Relaxed structures from a DFT study of Ti(NMe2)4 adsorbed on bare GaN(10-10)

They can include metastable forms and reference structures, such as a clean host or a free molecule. Learned potentials proposed many of the starting structures, and made any amorphous part.

A slab (C8Ga48H24N52Ti), relaxed in r2SCAN+rVV10 with the first 48 atoms held:
133
Lattice="10.8451 0 0 -4.9375 9.0948 0 0 0 33" pbc="T T F"
N 8.517 0.959 5
N 0.464 2.475 5
N 3.256 3.991 5
N 6.048 5.507 5
N -2.005 7.022 5
N 0.787 8.538 5
Ga 1.319 0.9 5.248
Ga 4.111 2.416 5.248
Ga 6.903 3.932 5.249
Ga -1.15 5.448 5.248
Ga 1.642 6.963 5.248
Ga 4.434 8.479 5.248
Ga 6.825 0.746 5.797
Ga -1.228 2.262 5.797
Ga 1.564 3.777 5.797
Ga 4.356 5.293 5.797
Ga -3.697 6.809 5.797
Ga -0.904 8.325 5.797
N 3.105 0.939 5.881
N 5.897 2.455 5.882
N -2.155 3.97 5.882
N 0.637 5.486 5.881
N 3.429 7.002 5.881
N -4.624 8.518 5.881
N 7.118 0.207 7.729
N -0.935 1.723 7.729
N 1.857 3.238 7.729
N 4.649 4.754 7.729
N -3.404 6.27 7.729
N -0.612 7.786 7.729
Ga -0.011 0.02 7.779
Ga 2.781 1.536 7.779
Ga 5.574 3.052 7.779
Ga -2.48 4.567 7.779
Ga 0.313 6.083 7.779
Ga 3.105 7.599 7.779
N 1.699 0.199 8.649
Ga 8.215 1.515 8.622
N 4.491 1.715 8.649
Ga 0.163 3.03 8.622
N 7.283 3.232 8.65
Ga 2.955 4.546 8.622
N -0.769 4.747 8.649
Ga 5.747 6.062 8.622
N 2.023 6.262 8.649
Ga -2.306 7.577 8.622
N 4.815 7.778 8.649
Ga 0.486 9.093 8.622
Ga 1.394 0.768 10.493
N 8.53 0.964 10.484
Ga 4.182 2.271 10.508
N 0.463 2.473 10.473
Ga 6.982 3.792 10.509
N 3.246 3.982 10.477
Ga -1.071 5.303 10.505
N 6.054 5.511 10.481
Ga 1.714 6.821 10.506
N -2.001 7.017 10.469
Ga 4.518 8.341 10.507
N 0.777 8.537 10.486
Ga 6.813 0.777 11.33
Ga 4.336 5.32 11.327
N 3.079 0.95 11.414
Ga -1.227 2.307 11.379
N 5.88 2.476 11.399
Ga 1.525 3.806 11.368
N -2.17 3.997 11.399
N 0.619 5.518 11.399
Ga -3.689 6.839 11.364
N 3.418 7.027 11.389
Ga -0.936 8.332 11.373
N -4.615 8.552 11.407
N 7.138 0.184 13.234
N 1.856 3.22 13.216
N 4.656 4.717 13.23
N -3.372 6.264 13.225
Ga 10.834 0.003 13.279
Ga 2.795 1.537 13.284
N -0.913 1.71 13.255
Ga 5.59 3.017 13.323
Ga -2.426 4.542 13.323
Ga 0.308 6.032 13.33
Ga 3.124 7.565 13.309
N -0.636 7.76 13.254
Ga 5.346 0.12 13.826
Ga 8.14 1.676 13.843
Ga 2.858 4.696 13.83
Ga 5.69 6.181 13.819
N 4.484 1.697 14.123
N 7.279 3.245 14.132
N 2.018 6.28 14.128
Ga -2.345 7.612 14.135
N 4.841 7.758 14.078
N 1.678 0.252 14.249
Ga 0.14 3.096 14.159
N -0.759 4.734 14.153
H 9.218 0.349 15.875
H 2.707 3.137 15.88
N 0.679 2.494 15.997
H -2.704 5.295 16.025
H 1.516 4.457 16.141
N -2.39 7.406 16.083
H 6.664 6.286 16.208
Ti 1.477 0.353 16.255
H 4.341 1.386 16.332
H -0.545 6.389 16.339
H -0.421 8.154 16.307
C 1.771 3.414 16.38
C -3.124 6.197 16.484
H 9.472 2.363 16.554
C -1.037 7.318 16.648
H 3.976 7.916 16.66
C 4.421 8.906 16.811
C -0.449 2.832 16.891
H -0.622 3.913 16.893
N 5.826 8.809 17.138
C 4.073 1.39 17.391
H 1.964 3.362 17.456
H 8.815 0.331 17.614
N 2.706 0.957 17.598
H -3.09 6.067 17.572
H -1.071 7.367 17.744
H 4.209 2.42 17.754
H -0.248 2.502 17.917
H 4.777 0.757 17.951
H 5.543 7.056 18.269
C 5.996 8.052 18.365
H -3.796 7.915 18.611
C 2.333 1.141 18.987
H 1.267 0.994 19.146
H 5.507 8.556 19.212
H 2.579 2.161 19.315
H 2.882 0.452 19.647

A slab (C8Ga48H24N52Ti), relaxed in r2SCAN+rVV10 with the first 48 atoms held:
133
Lattice="10.8451 0 0 -4.9375 9.0948 0 0 0 33" pbc="T T F"
N 8.517 0.959 5
N 0.464 2.475 5
N 3.256 3.991 5
N 6.048 5.507 5
N -2.005 7.022 5
N 0.787 8.538 5
Ga 1.319 0.9 5.248
Ga 4.111 2.416 5.248
Ga 6.903 3.932 5.249
Ga -1.15 5.448 5.248
Ga 1.642 6.963 5.248
Ga 4.434 8.479 5.248
Ga 6.825 0.746 5.797
Ga -1.228 2.262 5.797
Ga 1.564 3.777 5.797
Ga 4.356 5.293 5.797
Ga -3.697 6.809 5.797
Ga -0.904 8.325 5.797
N 3.105 0.939 5.881
N 5.897 2.455 5.882
N -2.155 3.97 5.882
N 0.637 5.486 5.881
N 3.429 7.002 5.881
N -4.624 8.518 5.881
N 7.118 0.207 7.729
N -0.935 1.723 7.729
N 1.857 3.238 7.729
N 4.649 4.754 7.729
N -3.404 6.27 7.729
N -0.612 7.786 7.729
Ga -0.011 0.02 7.779
Ga 2.781 1.536 7.779
Ga 5.574 3.052 7.779
Ga -2.48 4.567 7.779
Ga 0.313 6.083 7.779
Ga 3.105 7.599 7.779
N 1.699 0.199 8.649
Ga 8.215 1.515 8.622
N 4.491 1.715 8.649
Ga 0.163 3.03 8.622
N 7.283 3.232 8.65
Ga 2.955 4.546 8.622
N -0.769 4.747 8.649
Ga 5.747 6.062 8.622
N 2.023 6.262 8.649
Ga -2.306 7.577 8.622
N 4.815 7.778 8.649
Ga 0.486 9.093 8.622
Ga 1.38 0.758 10.484
N 8.514 0.968 10.502
Ga 4.193 2.29 10.483
N 0.458 2.468 10.471
Ga 6.978 3.773 10.525
N 3.253 3.995 10.471
Ga -1.083 5.298 10.507
N 6.05 5.499 10.481
Ga 1.728 6.827 10.507
N -2.007 7.018 10.472
Ga 4.515 8.354 10.522
N 0.804 8.541 10.47
N 3.102 0.941 11.335
Ga 1.517 3.825 11.334
Ga 4.336 5.33 11.341
Ga -3.708 6.832 11.342
Ga -0.889 8.333 11.339
Ga 6.799 0.763 11.396
Ga -1.228 2.298 11.399
N 5.858 2.466 11.433
N 8.668 3.991 11.412
N 0.615 5.525 11.377
N 3.424 7.041 11.415
N -4.614 8.551 11.442
Ga 2.791 1.56 13.123
N 1.862 3.236 13.157
N 4.67 4.727 13.237
N -0.59 7.763 13.19
N 7.077 0.198 13.293
N -0.9 1.709 13.275
Ga 5.553 2.992 13.347
Ga 0.309 6.019 13.311
N 7.454 6.243 13.251
Ga 3.11 7.599 13.348
Ga 0.025 0.02 13.361
Ga -2.435 4.51 13.353
Ga 2.868 4.687 13.818
Ga -2.342 7.69 13.823
Ga 8.148 1.65 13.885
Ga 5.662 6.205 13.863
Ga 5.317 0.058 14.134
N 7.255 3.217 14.146
N -0.756 4.719 14.135
N 2.023 6.261 14.106
N 1.814 0.243 14.213
N 4.342 1.733 14.209
Ga 0.183 3.098 14.161
N 4.832 7.795 14.158
Ti 2.975 1.114 15.925
N 0.874 2.471 15.915
H 5.113 3.327 15.863
H -0.419 0.782 15.979
H -0.858 6.94 16.039
H -4.271 8.135 16.032
N 0.061 8.86 16.023
H 0.899 6.911 16.151
H 6.237 1.448 16.373
H 1.828 4.325 16.362
C -0.211 1.696 16.538
C 0.005 7.462 16.465
H -1.141 2.287 16.592
H 0.083 4.325 16.613
C 0.989 3.713 16.706
H 2.076 8.972 16.689
C 6.071 0.442 16.764
C 4.632 3.497 16.821
H 4.128 4.48 16.806
H -3.278 6.919 16.878
C -3.715 7.932 16.941
N 3.702 2.433 17.15
N -2.684 8.926 17.189
H 0.054 1.407 17.562
H 5.422 3.566 17.583
H -0.075 7.402 17.553
H 5.824 0.533 17.829
H 1.142 3.486 17.762
H 6.41 7.907 17.772
C 3.303 2.602 18.537
C -2.095 8.646 18.487
H 3.773 0.095 18.636
H -1.889 7.574 18.601
H 3.055 3.651 18.747
H 2.437 1.995 18.787
H 4.128 2.33 19.213
H -2.789 8.921 19.294

The free adsorbate (C8H24N4Ti), relaxed in r2SCAN+rVV10:
37
C8H24N4Ti
Ti -0.001 0.002 -0.001
C 2.012 1.623 1.3
N 0.928 0.691 1.523
C 0.665 0.478 2.925
H 1.807 2.603 1.757
H 2.956 1.256 1.729
H 2.172 1.78 0.23
H 1.545 0.069 3.443
H -0.162 -0.221 3.057
H 0.399 1.417 3.435
C -0.826 2.661 -0.752
N -0.334 1.401 -1.262
C -0.097 1.436 -2.685
H -1.792 2.934 -1.205
H -0.971 2.61 0.331
H -0.126 3.486 -0.956
H 0.282 0.474 -3.032
H 0.641 2.208 -2.954
H -1.018 1.663 -3.242
C 2.462 -1.68 -0.601
N 1.079 -1.341 -0.829
C 0.441 -2.229 -1.777
H 2.57 -2.704 -0.212
H 2.906 -0.997 0.124
H 3.049 -1.624 -1.529
H 0.481 -3.278 -1.444
H -0.611 -1.962 -1.909
H 0.924 -2.183 -2.765
C -3.009 -0.255 0.363
N -1.669 -0.748 0.563
C -1.646 -2.034 1.224
H -2.99 0.71 -0.144
H -3.609 -0.947 -0.248
H -3.54 -0.129 1.319
H -0.618 -2.393 1.337
H -2.094 -1.983 2.227
H -2.204 -2.794 0.656
